When Er2Ni2In in P4/mbm is calculated with DFT (r2SCAN), the product of resistivity and electron mean free path along the least favourable axis is 18.0 ×10⁻¹⁶ Ω m². When Ag3NbTe4 in P-43m is calculated with r2SCAN+rVV10, the electron occupation of the 5p subshell per tellurium atom is 4.4 and the barycentre of the filled part of the Te 5p band referenced to the valence band edge Ev is -2.58 eV.